Simulation summary

[GGA-PBEsol] Br/3C-SiC(111) (Si face, ε = −2.05%) (remark: counted from the hydrogen-terminated face): added surface stress = -10.2 N/m
[GGA-PBEsol] (111) diamond surface with 2/3 ML F and 1/3 ML H coverage at a strain of −2% (remark: counted from the hydrogen-terminated face): added surface stress = -1.33 N/m
[GGA-PBEsol] ⅔ H + ⅓ Br on Si(111) at −1% strain (remark: counted from the hydrogen-terminated face): added surface stress = 0.0712 N/m
[GGA-PBEsol] ⅔ CN + ⅓ P on the C face of 3C-SiC(111) at −3% strain (remark: counted from the hydrogen-terminated face): added surface stress = -4.83 N/m
[GGA-PBEsol] Si-terminated 3C-SiC(111) surface with 2/3 ML F and 1/3 ML OH (remark: counted from the hydrogen-terminated face): added surface stress = -0.0377 N/m
[GGA-PBEsol] −3% strained diamond (111) with a mixed 2:1 H/OH termination (remark: counted from the hydrogen-terminated face): added surface stress = -0.429 N/m
[our DFT code (LDA)] 1:1:1 F/H/OLi-terminated Si(111) surface (ε = +3%) (remark: counted from the hydrogen-terminated face): added surface stress = 0.0591 N/m
[our DFT code (LDA)] −2%-strained Ge(111) with a mixed 2:1 F/N termination (remark: counted from the hydrogen-terminated face): added surface stress = 3.84 N/m
[GGA-PBEsol] Si(111) terminated with 1/3 ML each of CF₃, F and N at +3% strain (remark: counted from the hydrogen-terminated face): added surface stress = 4.72 N/m
[GGA-PBEsol] CN on Si(111) at −2.3% strain (remark: counted from the hydrogen-terminated face): added surface stress = -0.375 N/m
[GGA-PBEsol] SH on Si(111) (remark: counted from the hydrogen-terminated face): added surface stress = -0.0129 N/m
[GGA-PBEsol] CH₃/I-modified Si(111) (θ_CH₃ = 2/3, θ_I = 1/3) (remark: counted from the hydrogen-terminated face): added surface stress = -0.550 N/m
[GGA-PBEsol] NC-functionalized silicon face of −2.3%-strained 3C-SiC(111) (remark: counted from the hydrogen-terminated face): added surface stress = -2.83 N/m
[GGA-PBEsol] ⅔ F + ⅓ OH on the Si face of 3C-SiC(111) at −0.5% strain (remark: counted from the hydrogen-terminated face): added surface stress = -0.0458 N/m
[VASP (PBE)] 1:1:1 F/H/NH₂-terminated 3C-SiC(111) (Si face, −3% strain) (remark: counted from the hydrogen-terminated face): added surface stress = -0.397 N/m
[GGA-PBEsol] (2/3 CH₃ + 1/3 CCH)/Ge(111) (ε = −1%) (remark: counted from the hydrogen-terminated face): added surface stress = -0.0496 N/m
[GGA-PBEsol] ⅔ H + ⅓ Cl on the C face of 3C-SiC(111) (remark: counted from the hydrogen-terminated face): added surface stress = 0.0489 N/m
[GGA-PBEsol] ⅔ CN + ⅓ As on the C face of 3C-SiC(111) at −2.3% strain (remark: counted from the hydrogen-terminated face): added surface stress = -6.07 N/m
[GGA-PBEsol] (111) silicon face of cubic SiC strained by −2% and functionalized with one-third of a monolayer each of chlorine, fluorine and hydrogen (remark: counted from the hydrogen-terminated face): added surface stress = -0.581 N/m
[our DFT code (LDA)] Si-face 3C-SiC(111) terminated with 2/3 H and 1/3 OH under +2% strain (remark: counted from the hydrogen-terminated face): added surface stress = 0.156 N/m
[GGA-PBEsol] H/NC/SiH₃-functionalized 3C-SiC(111) (C face, 1/3 coverage each, ε = +2.2%) (remark: counted from the hydrogen-terminated face): added surface stress = -0.637 N/m
[GGA-PBEsol] ⅔ H + ⅓ SiH3 on Si(111) (remark: counted from the hydrogen-terminated face): added surface stress = 0.0616 N/m
[GGA-PBEsol] CF₃/As-modified Ge(111) (θ_CF₃ = 2/3, θ_As = 1/3) (remark: counted from the hydrogen-terminated face): added surface stress = 0.430 N/m
[GGA-PBEsol] ⅔ H + ⅓ CF3 on the C face of 3C-SiC(111) at +0.8% strain (remark: counted from the hydrogen-terminated face): added surface stress = -0.520 N/m